First-principles data

MACE-MPA-0 (machine-learned potential) gives trigonal LiTlZrF<sub>6</sub> (P312, #149) a volume of 18.4 Å³/atom.
r2SCAN gives LiSrCuF6 (P312) a unit-cell parameter a of 5.112 angstrom, a lattice constant c of 5.208 angstrom, a D<sub>calc</sub> of 3.834 g/cm³, a mean distance to the closest neighbouring atom of 1.962 angstrom and a mean separation ⟨d⟩ between fluorine and its 2 closest neighbors of 1.947 angstrom.
PBEsol gives α-yttrium dicarbide (+2% uniaxial strain along [110]) (remark: without LO-TO splitting) a maximum zone-center phonon frequency (no LO-TO splitting) of 1650 cm^-1.
PBEsol gives SrMg2H6 (P4/mmm) (at 8 GPa) an ε<sub>∞</sub> (isotropic average) of 3.968, a directionally averaged long-wavelength refractive index of 1.992 and a double refraction (n<sub>e</sub> − n<sub>o</sub>) of -0.134.
PBEsol gives hexagonal PtPd<sub>3</sub> (P-6m2, #187) an electronic density of states near the Fermi level (within about 0.2 eV) of 2.166 states/eV per atom, a Fermi-surface average of v<sub>F</sub> of 2.540 10⁵ m/s, a polarization-averaged intraband plasma energy of 6.148 eV, a basal-plane Drude plasma energy ħω_p of 6.624 eV, a ħω_p,c of 5.061 eV and a ρ × λ (directional average) of 4.521 10⁻¹⁶ Ω m².
PBEsol+SOC gives Ti2ZrVGe2 (P-4m2) (-1% biaxial strain in the (001) plane) an electronic density of states near the Fermi level (within about 0.2 eV) of 0.869 states/eV per atom.
PBEsol gives cubic Ag<sub>2</sub>LiGaF<sub>6</sub> (Fm-3m, #225) an electron effective mass m* of 0.44 m_0.
PBEsol gives trigonal HgAlSI (P3m1, #156) (remark: doubtful: it relaxed to a cell whose proportions differ from the given one's by over 8%) a formation energy of -0.60 eV atom⁻¹.
r2SCAN gives orthorhombic Ca<sub>2</sub>Hf<sub>3</sub>ZrIr<sub>4</sub> (C222, #21) an electronic density of states near the Fermi level (within about 0.4 eV) of 0.600 states/eV per atom, a Γ-point frequency of the computational cell's topmost phonon branch of 236.0 cm^-1 and an energy of mixing ΔE<sub>mix</sub> (reference states: CaHf<sub>2</sub>Ir<sub>2</sub> and CaZr<sub>2</sub>Ir<sub>2</sub>, both in space group I4/mmm) of 0.830 meV per atom.
HSE06 gives hexagonal LiSrP (P6<sub>3</sub>/mmc, #194) a volume of 22.1 Å³/atom.
r²SCAN-L predicts that trigonal TiAgAl<sub>3</sub> (P3m1, #156) has a calculated E<sub>gap</sub> of 0.00 eV.
PBEsol predicts that FeSi-type RuGe (+2.25% biaxial strain in the (111) plane, other dimensions held) has an energy relative to the unstrained structure of 19.61 meV per atom and a half-trace of the in-plane stress tensor (compression negative) of 9.347 GPa.
HSE06 gives rhombohedral BiInTe<sub>2</sub> (R-3m, #166) a calculated E<sub>gap</sub> of 0.00 eV.
r²SCAN-L predicts that tetragonal Nb<sub>2</sub>TiAu<sub>2</sub> (I4/mmm, #139) has a formation energy of -0.10 eV atom⁻¹.
r²SCAN+D3(BJ) predicts that trigonal Ge<sub>3</sub>SSe<sub>5</sub> (P3m1, #156) has a formation energy of -0.19 eV atom⁻¹.
r2SCAN gives Ge4C (R3m) a lowest optical-branch frequency at the BZ center (negative for an imaginary mode) of 54.18 cm^-1.